Simulation summary

[G0W0@ωB97X-D3(BJ)//ωB97X-D3(BJ)] gaseous Si(iBu)F3, name: trifluoro(isobutyl)silane: binding energy of occupied level 7, counted from the highest, with levels of like energy grouped = 15.1 eV, binding energy of occupied level 8, counted from the highest, with levels of like energy grouped = 15.4 eV, binding energy of occupied level 9, counted from the highest, with levels of like energy grouped = 15.5 eV, binding energy of occupied level 10, counted from the highest, with levels of like energy grouped = 15.8 eV, binding energy of occupied level 11, counted from the highest, with levels of like energy grouped = 15.9 eV, binding energy of occupied level 12, counted from the highest, with levels of like energy grouped = 16.5 eV
[r2SCAN+rVV10] the 180° domain wall on (100) in tetragonal Pb0.667Ca0.333TiO3, one random arrangement of 180 sites: mean Pb bond length inside a domain = 2.734 Å, mean Ca bond length inside a domain = 2.563 Å, mean Ti bond length inside a domain = 1.953 Å, Pb mean bond length (domain wall) = 2.822 Å, Ca mean bond length (domain wall) = 2.726 Å, Ti mean bond length (domain wall) = 1.962 Å
[ωB97M-V//r2SCAN+rVV10] β-PbF2(111), reaction Pb* + 2 F* + H2(g) → Pb vacancy + PbHF(g) + HF(g) at a top Pb atom (originally bonded to 7 F), 1.35 nm² cell (remark: r2SCAN+rVV10 missed its lab check on which materials etch; may include a rearrangement of the surface; the vacancy's form may be peculiar to r2SCAN+rVV10): overall reaction energy per atom removed = 4.00 eV
[GGA-PBEsol] perovskite PbTiO3, (111) film at +2% biaxial strain, space group Cm (remark: not checked against measurements): lowest optical phonon frequency at q = 0 (20-atom cell, no non-analytic correction) = 36 1/cm, frequency of the highest zone-center optical mode (20 atoms per cell, no LO/TO splitting) = 801 1/cm
[r²SCAN] amorphous indium zinc oxide with an atomic In:Zn ratio of 1:2, In atom (bonded to 5 O; 2.98 Å from the defect) at an O vacancy holding one H (charge -1; as H on metal; the missing O was bonded to 5 Zn; nearest metals Zn at 1.8 Å, Zn at 1.9 Å, Zn at 2.1 Å, Zn at 2.2 Å and Zn at 2.3 Å) (remark: such values missed their lab check, which had only other elements; a learned potential made the glass; it may ionize in a larger cell; metals trap two of the electrons, and in HSE06 such forms are almost never as stable as charge +1; the sign means little, as η is near 1): C_Q(¹¹⁵In) = -116 MHz, quadrupole asymmetry parameter η = 0.93
[CCSD(T)//ωB97X-D3(BJ)] vapor-phase HI addition to CrO2Cl2 producing CrO(OH)Cl2I (remark: not checked against measurements; hybrids probably favor this open-shell state too much): molar reaction enthalpy ΔrH at T = 298 K = -0.4 kJ mol⁻¹
[r2SCAN with semicore states] amorphous gallium zinc oxide with an atomic Ga:Zn ratio of 2:1, O atom (bonded to 2 Ga and 1 Zn at 1.87 to 1.94 Å), sample 7, generated by quenching, no defect introduced (remark: such values missed their lab check; a learned potential made the glass): oxygen-17 quadrupolar coupling C_Q = 6.44 MHz
[r2SCAN with HSE06 band edges] YAl3N4 (space group #8), substitutional cerium impurity at the yttrium site, ordered alloy, elemental reference states for all atomic chemical potentials (remark: not checked against measurements): ΔHf (EF = E_VBM + Eg/2) = 0.66 eV, thermodynamically stable charge state at EF = E_VBM + Eg/2 = 1 e
[r2SCAN+rVV10] 4-atom Nb cluster on bare β-Mo2N(001), unreacted adsorbed state (remark: this method missed its lab check; the slab's magnetism may be an artefact): heaped or upright form energy, taken relative to the flat-lying form = 2.43 eV
[r²SCAN] O interstitial in amorphous In-Ga-Zn-O (In:Ga:Zn = 2:1:2), at a site where it rests at charge 0 as a peroxide ion, with O bonded to Zn at 1.99 Å, Zn at 2.05 Å, and O bonded to Ga at 2.10 Å, In at 2.24 Å, Zn at 2.25 Å (remark: a learned potential made the glass; not checked against measurements, and a related check on crystals missed; one site in one model): (0/-2) charge transition level above the VBM = 0.46 eV
[transition-state theory with Eckart tunneling on PBE0-D3(BJ)//ωB97X-D3(BJ)] oxidative addition Cu(acac)(g) + CH3OH(g) → CuH(CH3O)(acac)(g), acac: acetylacetonate (remark: the same calculation in ωB97M-V missed its lab check on rates; may be far slower at low pressure): log₁₀[k∞(100 °C)/(cm³ molec⁻¹ s⁻¹)] = -28.6, log₁₀[k∞(200 °C)/(cm³ molec⁻¹ s⁻¹)] = -25.7, log₁₀[k∞(300 °C)/(cm³ molec⁻¹ s⁻¹)] = -23.8, log₁₀[k∞(400 °C)/(cm³ molec⁻¹ s⁻¹)] = -22.4
[HSE] N on Si's site near the interface of SiO2 on Si0.75Ge0.25(001) strained to Si, located in Si0.75Ge0.25, interface 1 at a distance of 2.4 Å (remark: one site in one model; includes a wider rearrangement of the stack; this method missed its lab check): thermodynamic charge transition level ε(0/-1) referenced to the Si0.75Ge0.25 valence band maximum = 0.62 eV
[LAK ΔSCF on r2SCAN geometries] amorphous indium zinc oxide with an atomic In:Zn ratio of 1:5, In atom (with a share of the trapped electrons; neighbours O at 2.15, 2.20, 2.22 and 2.28 Å; nearest metal Zn at 2.74 Å; 2.74 Å from the defect) at an O vacancy holding one H (charge -1; as H on metal; the missing O was bonded to 1 In and 3 Zn; nearest metals Zn at 1.8 Å, Zn at 2.0 Å, Zn at 2.2 Å, In at 2.7 Å and Zn at 3.0 Å) (remark: not checked against measurements; a learned potential made the glass; it may ionize in a larger cell; metals trap two of the electrons, and in HSE06 such forms are almost never as stable as charge +1; includes a lasting rearrangement of the glass; without the cell's charged background, about 0.2 eV higher per unit of positive charge): In 3d binding energy relative to the average for indium in the defect-free film = -0.43 eV
[r2SCAN+rVV10] RP-phase Sr4Ti3O10 with 4 Ba_Sr per 2 f.u., lowest arrangement found, stress-free, space group Fmm2, the ideal Ruddlesden-Popper cell's axes a ≤ b (remark: not checked against measurements; functionals disagree on whether it's polar; the cell is polar, so this may be a frozen ferroelectric's response; includes local shifts around the defects): ionic dipole moment per unit volume from formal charges = 8.2 μC cm⁻²
[r²SCAN] beryllium- and zirconium-codoped wurtzite GaN, with 8.33% and 8.33% of cation sites occupied, respectively, no applied stress, one quasirandom Ga40Be4Zr4N48 supercell, lowest-energy route found for polarity inversion of 48 f.u., path unconstrained (remark: not checked against measurements): polarization switching barrier = 97.6 meV per formula unit
[transition-state theory on r2SCAN+rVV10] Ge(111), with one H on each top Ge atom, etch step (*Ge)SiH3 + H2O(g) → *GeH + SiH3(OH)(g) (H2O breaking the last Si-Ge back bond), 1.25 nm² cell (remark: this method missed its lab check on barriers): log10 of the rate of passage through the TS in s⁻¹ per free site from the gas-phase reactant at 1 Torr and 25 °C = -17.4, log10 of the rate of passage through the TS in s⁻¹ per free site from the gas-phase reactant at 1 Torr and 250 °C = -9.4, log10 of the rate of passage through the TS in s⁻¹ per free site from the gas-phase reactant at 1 Torr and 600 °C = -5.1
[r2SCAN+rVV10] clean Ir(111), surface Ir atom (bonded to H and 9 Ir, and to C and B of the adsorbate; 0.1 Å above the adsorbate-free surface's top heavy atom; one of 3 alike) beside intact adsorbed BMe3, adsorbed at an areal density of 0.98/nm² (remark: at best metastable, as a reacted form is lower): bond distance R(Ir–H) = 1.85 Å, minimum Ir–Ir bond length = 2.71 Å, longest Ir–Ir bond length = 2.78 Å, length of the Ir-C bond to the adsorbed species = 2.37 Å, length of the Ir-B bond to the adsorbed species = 2.57 Å
[r2SCAN+rVV10 on r2SCAN geometries] an extra Ca atom in borosilicate glass with four B to 15 Si, charge +2, mean over cells (remark: not checked against measurements; the glass is a bond-switching model): diffusion barrier for 10 Å of travel starting at the global-minimum site = 1.21 eV
[LAK on r2SCAN geometries] amorphous gallium zinc oxide with an atomic Ga:Zn ratio of 1:1, O atom (bonded to 1 Ga and 2 Zn; 3.27 Å from the defect) at an O vacancy with one H 4.0 Å away (charge -1; as H on metal; the missing O was bonded to 2 Ga and 2 Zn; the metals nearest to the vacant site are Ga at 1.3 Å, Zn at 1.8 Å, Zn at 2.1 Å, Zn at 3.2 Å and Zn at 3.4 Å) (remark: such values missed their lab check; a learned potential made the glass; metals trap two of the electrons): oxygen-17 quadrupolar coupling C_Q = 3.82 MHz
[ωB97M-V/SMD//B3LYP-D4] Si-Ge bond breaking by F⁻(aq) in SiGe modeled as a SiH2(OH)-Ge(SiH3)3 cluster, 3 additional explicit water molecules, 1 M etchant, associative mechanism (remark: this method missed its lab check; no saddle was found, so a constrained structure stands in for it): relative electronic energy of TS2 (Si-Ge scission, separated reactants as zero) = -53.6 kJ mol⁻¹
[GGA-PBEsol] OH-terminated α-cristobalite SiO2(101) with 4.9 single Si-OH groups per nm², band of the Ru-O stretch of OH bonded to Ru (mixed with the skeletal bend at C bonded to O and Ru; skeletal bend at Ru bonded to two C and three O; one mode per cell) at the reacting site after the step O-Ru(C5H5)(CO)2* + H2O → O-Ru(OH)(CO)2* + CpH (earlier: RuCpEt(CO)2 binds at O-H and loses Et as C2H6), lateral cell size 1.6 nm² (remark: not checked against measurements; the product may have lower forms; less sure, as it couples to atoms that were held): absolute IR intensity A per cell (E-field perpendicular to the surface) = 9.7 km/mol
[r2SCAN on HSE06 geometries] wurtzite aluminum nitride, substitutional boron impurity at the aluminum site neighboring a substitutional boron impurity at the aluminum site, charge -1, spin 1/2, about C1 symmetry, nucleus: Al with 4 N at 1.88 to 2.01 Å, 3.18 Å from the atom with the most spin (remark: this charge is never the stable one): ²⁷Al quadrupolar coupling constant = 7.96 MHz, spin density integrated over the atom's Voronoi cell = 0.022 electrons
[HSE06+D3(BJ)] interstitial O atom close to the interface of amorphous HfO2 with single-layer WS2, 0.3 Å into the monolayer WS2 from interface 1, bonded to 3 Hf at charge +1, bonded to 3 Hf at charge -2, Fermi level at the VBM of monolayer WS2, against O2 molecules (remark: one site in one model; its depth differs with its charge; not checked against measurements): E^f (q = -1) = 1.78 eV, E^f (q = -2) = 2.02 eV
[r2SCAN+rVV10] substrate-free (11-20) slab of 8 cation planes cut from hexagonal La2O3 (space group P-3m1), Miller indices referred to a 3.9 × 3.9 × 6.1 Å cell, 4 H2O adsorbed per 41 Å² surface cell on each side (remark: not checked against measurements; some molecules are loosely bound and turn easily; sensitive to the arrangement of H): eff. coordination no., cation layer 7 from the higher-vacuum-level side = 6.1, eff. coordination no., cation layer 8 from the higher-vacuum-level side = 6.1